| crystal | case | theory | remark | bond dissociation energy at 0 K [eV] |
|---|---|---|---|---|
| gas-phase dissociation TeCl(OtBu) → TeCl + OtBu | - | r2SCAN-D4//ωB97X-D3(BJ) | not checked against measurements | 2.18 |
| gas-phase dissociation SeCl(NHtBu) → Se(NHtBu) + Cl | - | r2SCAN-D4//ωB97X-D3(BJ) | not checked against measurements | 2.58 |
| gas-phase dissociation Ga(NH2)(NHtBu)2 → Ga(NHtBu)2 + NH2 | - | r2SCAN-D4//ωB97X-D3(BJ) | not checked against measurements | 3.50 |
| gas-phase Sb(t-Bu)Cl2 → SbCl2 + t-Bu | - | CCSD(T)//ωB97X-D3(BJ) | not checked against measurements | 2.32 |
| gas-phase dissociation CoFCl(tmeda) → CoCl(tmeda) + F | tmeda: tetramethylethylenediamine | ωB97M-V//ωB97X-D3(BJ) | not checked against measurements | 5.15 |
| the gas-phase dissociation ScEt2(NH2) → ScEt(NH2) + C2H5 | - | ωB97M-V//ωB97X-D3(BJ) | not checked against measurements | 2.88 |
| gas-phase dissociation Co(CO)(NO)(PMe3) → Co(NO)(PMe3) + CO | - | B2GP-PLYP-D3(BJ)//ωB97X-D3(BJ) | not checked against measurements | 1.64 |
| gas-phase dissociation SeCl(NEt2) → SeCl + NEt2 | - | r2SCAN-D4//ωB97X-D3(BJ) | not checked against measurements | 2.17 |
| gas-phase dissociation S(OH)(OtBu) → S(OH) + OtBu | - | PBE0-D3(BJ)//ωB97X-D3(BJ) | not checked against measurements | 2.69 |
| the gas-phase dissociation PdH(hfac) → PdH + hfac | hfac: hexafluoroacetylacetonato | r2SCAN-D4//ωB97X-D3(BJ) | not checked against measurements | 3.05 |
| gas-phase dissociation AlMe2(hmds) → AlMe(hmds) + CH3 | hmds: bis(trimethylsilyl)amido | r2SCAN-D4//ωB97X-D3(BJ) | not checked against measurements | 3.31 |
| gas-phase dissociation V(NtBu)H3 → VH3 + NtBu | - | r2SCAN-D4//ωB97X-D3(BJ) | not checked against measurements; the double hybrid and the other functionals disagree | 4.45 |
| gas-phase dissociation MgCp(NEt2) → Mg(NEt2) + Cp | - | r2SCAN-D4//ωB97X-D3(BJ) | not checked against measurements | 3.46 |
| gas-phase bond fission of TaCl5(AsH3) yielding TaCl4(AsH3) + Cl | - | CCSD(T)//ωB97X-D3(BJ) | not checked against measurements | 3.65 |
| gas-phase dissociation MgH(NEt2) → Mg(NEt2) + H | - | ωB97M-V//ωB97X-D3(BJ) | not checked against measurements | 3.15 |
| gas-phase reaction MoCl5(C5H5N) → MoCl4(C5H5N) + Cl | py: pyridine | PBE0-D3(BJ)//ωB97X-D3(BJ) | not checked against measurements | 1.85 |
| the gas-phase dissociation La(OH)(OEt)2 → La(OH)(OEt) + OEt | - | CCSD(T)//ωB97X-D3(BJ) | not checked against measurements; a structure keeps a stray imaginary mode | 4.68 |
| gas-phase dissociation BMe3(SMe2) → BMe2(SMe2) + CH3 | - | CCSD(T)//ωB97X-D3(BJ) | not checked against measurements | 3.81 |
| gas-phase dissociation CoCp(OH2) → Co(OH2) + Cp | - | CCSD(T)//ωB97X-D3(BJ) | not checked against measurements; some of this molecule's thresholds have a large triples correction | 3.70 |